DFT results

We ran r²SCAN+D3(BJ) on SiBr3 (space group R-3) and found that its lowest optical phonon at the zone centre (negative if imaginary) is 28.16 cm⁻¹.
When ZrPd (space group P4/nmm) is calculated with HSE06 hybrid DFT, the volume is 19 Å³/atom.
We ran HSE06+D3(BJ) on orthorhombic vanadium tungsten sulfide VWS4 (space group Amm2) (remark: doubtful) and found that its net moment is 0.2 μB/atom.
We ran MACE-MPA-0 (machine-learned potential) on hexagonal Nb4Au3 intermetallic (space group P6/mmm) and found that its volume is 18 Å³/atom.
When trigonal NiPtBi2 intermetallic (space group P-3m1) is calculated with PBEsol+DMFT, the largest lasting moment of a d shell in the paramagnet is 0.094 μB, the largest instantaneous moment of a d shell is 0.972 μB and the mass enhancement of the quasiparticles is 1.210.
When trigonal Ga5AlSb4As2 (space group P3m1) is calculated with r2SCAN meta-GGA (remark: without LO-TO splitting), the top optical phonon is 344 cm-1.
When NiCuSb2 (space group P-3m1) (-2% biaxial strain in the (11-20) plane) is calculated with TPSS, the density of states within about 0.2 eV of the Fermi level is 0.371 states/eV per atom and the mean Fermi velocity is 7.478 10⁵ m/s.
When cubic Ba2SnSbO6 (space group Fm-3m) is calculated with BLYP (remark: doubtful: it includes the strain energy of another functional's geometry), the energy of formation is -2.0 eV/atom.
When rhombohedral copper aluminum selenide CuAlSe2 (space group R3m) is calculated with HSE06+D3(BJ) (remark: doubtful: it includes the strain energy of another functional's geometry), the energy of formation is -0.6 eV/atom.
When rhombohedral Ti2Mn3Fe intermetallic (space group R-3m) is calculated with SevenNet-0 (machine-learned potential), the lowest optical phonon at the zone centre (negative if imaginary) is 117.2 cm⁻¹.
When rhombohedral Ag2SrGeCl6 (space group R3) is calculated with r²SCAN+rVV10+SOC (remark: doubtful), the hole mass (harmonic mean over directions) is 1.978 m_e.
We ran rev-vdW-DF2 on tetragonal silver copper tantalum telluride Ag2CuTaTe4 (space group P-42m) and found that its hole mass (harmonic mean over directions) is 0.540 m_e.
When BeMg3Se2Te2 (space group Pmm2) is calculated with SevenNet-l3i5 (machine-learned potential) (remark: without LO-TO splitting), the top optical phonon is 399 cm-1.
We ran HSE06 hybrid DFT on YScC (space group P2/m) (+0.8% uniaxial strain along [010]) and found that its lowest optical phonon at the zone centre (negative if imaginary) is 118.9 cm⁻¹.
We ran TM on tetragonal Hf3RuZn2 intermetallic (space group P4/mmm) and found that its energy of formation is -0.4 eV/atom.
We ran vdW-DF-cx on hexagonal cesium magnesium iodide CsMgI3 (space group P6_3/mmc) and found that its volume is 40 Å³/atom.
When rhombohedral rubidium potassium gold phosphide RbK4AuP2 (space group R-3m) is calculated with r2SCAN meta-GGA, the static permittivity is 13.
When MgTiRhGa (space group F-43m) is calculated with r2SCAN meta-GGA, the energy of formation is -0.6 eV/atom.
We ran PET-MAD-S 1.6 (machine-learned potential) on orthorhombic ordered Mg0.5Zn0.5Te (space group Pmc2_1) and found that its mean lattice thermal conductivity at 300 K is 11.45 W/(m K) and its mean lattice thermal conductivity at 300 K with a single isotope of each element is 11.89 W/(m K).
When tetragonal beryllium selenide BeSe (space group P4/nmm) (-1% uniaxial strain along [100]) is calculated with rVV10, the lowest optical phonon at the zone centre (negative if imaginary) is 125.2 cm⁻¹.
When triclinic RbB3S5 (space group P1) (on the lattice of KB3S5) is calculated with HISS+SOC, the theoretical band gap is 4.0 eV.
We ran DD-r²SCANH on monoclinic yttrium indium bismuth oxide Y3In3Bi2O14 (space group C2) and found that its theoretical band gap is 3.1 eV.
When cubic MnAl4 intermetallic (space group Im-3m) (on the lattice of MnGa4) is calculated with r2SCAN meta-GGA, the mean distance to the nearest neighbour is 2.413 Å and the mean distance from the Al site to its 2 nearest neighbours is 2.413 Å.
We ran DFT (PBEsol) on wurtzite BeS (+0.75% biaxial strain in the (11-20) plane) and found that its lowest optical phonon at the zone centre (negative if imaginary) is 157.2 cm⁻¹.